Simulation summary

Task: estimate the r2SCAN+rVV10 result for Ba3SiO (C2/m, monoclinic).
Answer: Ba 5p orbital occupancy per atom 5.9, mean energy of the filled barium 5p states measured from the Fermi level -14.02 eV, Si 3p orbital occupancy per atom 3.8, mean energy of the filled silicon 3p states measured from the Fermi level -1.46 eV, O 2p orbital occupancy per atom 5.3 and mean energy of the filled oxygen 2p states measured from the Fermi level -3.69 eV

Task: estimate the r2SCAN result for Mg2PtSi (P63/mmc).
Answer: Pt 5d orbital occupancy per atom 9.2, mean energy of the filled platinum 5d states measured from the Fermi level -4.89 eV, Si 3p orbital occupancy per atom 3.6 and mean energy of the filled silicon 3p states measured from the Fermi level -4.19 eV